phosphorus at the symmetric [-111] tilt boundary Σ7 (321) of fcc copper, dopant on Cu site, 1.05 dopant atoms/nm² by DFT (r2SCAN) -> minimum P-Cu distance 2.27 Å, net Bader charge of the P solute atom -0.58 e, expansion normal to the boundary relative to the clean boundary -0.02 Å